## Al$_{2}$Hg$_{3}$Se$_{6}$ (R3, No. 146)
MACE-MPA-0 (machine-learned potential) results
wavenumber of the lowest-lying optical phonon at the Brillouin zone centre (negative if imaginary): 24.71 cm^-1